| Crystal | Method | Shortest bond from adsorbate C to surface Ni [Å] | Longest C-H bond length within the adsorbate [Å] | C-C bond length within the adsorbate [Å] |
|---|---|---|---|---|
| C₂H₄ on Ni(111) | rev-vdW-DF2 | 1.97 | 1.12 | 1.44 |